DFT results

compound, system, theory, remark, result
α-cristobalite SiO2(101) with 4.9 single silanols per nm², "reaction O-WF4(OH)* + H2O → O-WF3(OH)2* + HF (co-reactant's ligand exchange; following O-H* + WF6 → O-WF5* + HF and then O-WF5* + H2O → O-WF4(OH)* + HF; the grafted W is bonded to one O of the surface), 1.63 nm² cell", r²SCAN+rVV10, not checked against measurements, "adsorption energy prior to reaction (negative values indicate binding) -0.86 eV; reaction energy after byproduct desorption, relative to the separated reactants 0.31 eV; energy of reaction ΔEr at the most favourable site studied (reactants and products both separated) 0.24 eV; energy change on going from infinitely separated reactants to surface-bound products, before any desorb -0.27 eV; ΔE for desorption of the volatile product 0.59 eV"
otherwise hydrogen-terminated Si(110) surface, "reaction SiH3Cl(g) → SiH3* + Cl* (dissociative adsorption) at two top atoms that face each other across a trough (bare Si and bare Si), cell cross-section 1.25 nm² parallel to the surface", RPBE//r²SCAN+rVV10, not checked against measurements, "adsorption energy prior to reaction, negative for binding 0.15 eV; reaction energy from separated reactants to product -1.64 eV"